YTi2Co2 (I4/mmm), (100) surface, 8.2 Å film by r2SCAN+rVV10 -> WF 3.9 eV
Cu1 Pd2 (001) (I4/mmm), film 11.0 angstroms in thickness by r2SCAN+SOC -> WF 5.1 eV
Ge2 Rh4 Y1 (001) (P4₂/mnm), film 9.6 angstroms in thickness by DFT (PBEsol) -> WF 4.5 eV
Br1 Sb1 Te1 (P3m1), two-dimensional crystal, 5 ML by r2SCAN+D3(BJ) (remark: doubtful) -> WF 6.5 eV
Mn1 Nb1 Ru1 Ti1 (110) (P4mm), film 19.3 angstroms in thickness by MVS -> WF 4.6 eV
In1 Ir2 W1 (110) (P4/mmm), film 16.1 angstroms in thickness by DFT (LDA) -> WF 4.6 eV
LuAu4 (I4/m), (101) surface, 10.5 Å film by DFT (r2SCAN) -> WF 4.8 eV
Al1 Si1 Y1, (110)-oriented film, ~7 Å thick, indexed on the ordered crystal's axes by DFT (r2SCAN) -> WF 3.9 eV
Fe1 Si1 Y1 (100) (P4/nmm), film 6.0 angstroms in thickness by BEEF-vdW -> WF 3.5 eV
Co1 Hf1 Ir1 Sc1 (110) (F-43m), film 6.7 angstroms in thickness by hybrid DFT (HSE06) -> WF 4.2 eV
Mo1 Nb1 (111) (Fd-3m), film 11.1 angstroms in thickness by DFT (PBEsol) -> WF 4.0 eV
Ru4 Sc1 Sn6 (001) (I-42m), film 4.9 angstroms in thickness by DFT (PBEsol) -> WF 4.5 eV